Computed values

4H-ZnS, initial space group P63mc, form 1 by DFT (PBEsol) (remark: doubtful: it includes the strain energy of another functional's geometry) → formation energy -0.81 eV per atom [measured: ZnS (β, F-43m): formation enthalpy -203 kJ/mol]